Computed values

| Crystal | Symmetry | System | Theory | Remark | Result |
|---|---|---|---|---|---|
| Ta3W3Mo | R3m | - | hybrid DFT (HSE06) | - | density of states within about 0.4 eV of the Fermi level 0.535 states/eV per atom |
| Sc<sub>3</sub>GaAl<sub>2</sub>N<sub>6</sub> | P-3m1 | neutral Sc vacancy (V<sub>Sc</sub>) (site 2 of 2), 48 atoms per supercell | DFT (PBEsol) | doubtful: the moment doesn't fit the electron count, so bands are partly filled on this k-mesh | net spin moment of the cell 1.401 μB; largest spin moment on one atom 0.117 μB |
| SrAg<sub>9</sub>Zn<sub>3</sub> | C2/m | neutral O interstitial (O<sub>i</sub>), 26 atoms per supercell | hybrid DFT (HSE06) | - | density of states within about 0.4 eV of the Fermi level 0.268 states/eV per atom |
| K<sub>2</sub>Rh<sub>2</sub>Se<sub>3</sub>S | Cm | - | hybrid DFT (HSE06) | - | elastic Debye temperature 305.0 K |
| Mg<sub>5</sub>CuO<sub>6</sub> | C2/m | Ag-for-Cu substitution (Ag<sub>Cu</sub>), substituted fraction x = 1/4 | DFT (r2SCAN) | doubtful: a missing or small moment may come from starting with too little spin, or none | net spin moment of the cell 2 μB |
| LaRu2Si2N | I4/mmm | (100) surface, 4.1 Å film | hybrid DFT (HSE06) | doubtful | density of states within about 0.2 eV of the Fermi level 0.201 states/eV per atom |
| Ir<sub>8</sub>Cu | I4/mmm | (100) surface plane, 8.1 Å thin film | BEEF-vdW | - | density of states within about 0.2 eV of the Fermi level 1.330 states/eV per atom |
| Zn2SnSe4 | I-42m | Ti substituting for Sn, 1 in 5 | r2SCAN+D3(BJ)-ATM | doubtful: it includes the strain energy of another functional's geometry | substitution energy -1.71 eV |
| MnNi<sub>3</sub> | I4/mmm | neutral Mn-on-Ni antisite (Mn<sub>Ni</sub>) (site 2 of 2), 32 atoms per supercell | DFT (r2SCAN) | not the ground state; doubtful: the run may have ended in a false, metastable or unconverged electronic or spin state | mean outward shift of the defect site's first shell of neighbours 0.033 Å; largest shift of a host atom 0.092 Å |
| Sr<sub>2</sub>FeNiO<sub>6</sub> | Fm-3m | neutral O vacancy (V<sub>O</sub>), relative to the pure elements, supercell of 40 atoms | hybrid DFT (HSE06) | doubtful: it includes the strain energy of another functional's geometry | formation energy -0.85 eV |
| BaCdOS | P6<sub>3</sub>mc | (11-20) surface plane, 4.2 Å thin film | DFT (r2SCAN) | - | ionization potential 4.68 eV |
| Mg<sub>2</sub>Rh<sub>5</sub>CoB<sub>2</sub> | P4/mbm | Cu-for-Mg substitution (Cu<sub>Mg</sub>), substituted fraction x = 1/8 | DFT (PBEsol) | - | density of states within about 0.4 eV of the Fermi level 0.606 states/eV per atom; spin polarisation near the Fermi level -33.01 %; net spin moment of the cell 11.06 μB; largest spin moment on one atom 2.038 μB |
| Ge<sub>2</sub>Bi<sub>2</sub>Se<sub>5</sub> | P-3m1 | isolated sheet, 1-layer | rev-vdW-DF2 | - | calculated smallest direct gap 0.831 eV |
| Ba5Sn2Bi | Fmmm | Pb substituting for Bi, 1 in 4 | GAM | - | density of states within about 0.4 eV of the Fermi level 0.806 states/eV per atom |
| CsAgO | I4/mmm | neutral Ag vacancy (V<sub>Ag</sub>), 36 atoms per supercell | hybrid DFT (HSE06) | - | calculated widest gap near the Fermi level 2.139 eV; calculated gap between filled and empty levels 0.207 eV; net spin moment of the cell 1 μB; largest spin moment on one atom 0.421 μB |
| BaRhPtIn<sub>2</sub> | P4/nmm | (100) surface plane, 9.3 Å thin film | HISS+SOC | - | density of states within about 0.2 eV of the Fermi level 0.328 states/eV per atom |
| VIr<sub>2</sub> | I4<sub>1</sub>/amd | (001) surface plane, 5.8 Å thin film | v2-sregTM | - | density of states within about 0.2 eV of the Fermi level 1.282 states/eV per atom; spin polarisation near the Fermi level 2.87 %; largest spin moment on one atom 0.157 μB |
| LaPdAs | P6<sub>3</sub>/mmc | (11-20) surface plane, 4.4 Å thin film | DFT (PBEsol) | - | electron affinity 3.56 eV |
| Au<sub>3</sub>In<sub>3</sub>Sb | R-3 | (11-20) surface plane, 8.3 Å thin film | r2SCAN+D3(BJ)-ATM | doubtful | density of states within about 0.2 eV of the Fermi level 0.352 states/eV per atom |
| Al<sub>3</sub>In<sub>3</sub>Ga<sub>2</sub>P<sub>2</sub>As<sub>6</sub> | Cm | - | DFT (r2SCAN) | - | mean distance from In to its 4 nearest neighbours 2.592 Å; mean distance from Al to its 4 nearest neighbours 2.435 Å |
| Mg<sub>6</sub>RhAg | C2/m | Au-for-Mg substitution (Au<sub>Mg</sub>) (13-fold site), substituted fraction x = 1/24 | DFT (LDA) | doubtful: it includes the strain energy of another functional's geometry | substitution energy -0.37 eV |
| Hf<sub>6</sub>NO | P-31c | - | BLYP | doubtful: it includes the strain energy of another functional's geometry | formation energy -1.13 eV per atom |
| Hf<sub>3</sub>Zr<sub>2</sub>C<sub>4</sub>N | R-3m | neutral Hf vacancy (V<sub>Hf</sub>) (site 1 of 2), 30 atoms per supercell | DFT (PBEsol) | doubtful: it relaxed to a cell whose proportions differ from the given one's by over 8% | density of states within about 0.4 eV of the Fermi level 0.286 states/eV per atom |
| Ta<sub>2</sub>NbP<sub>3</sub> | R32 | (10-10) surface plane, 9.9 Å thin film | TM | doubtful: the average over energy may be far from the value at the Fermi level itself, and can even change the other way | density of states within about 0.2 eV of the Fermi level 0.523 states/eV per atom |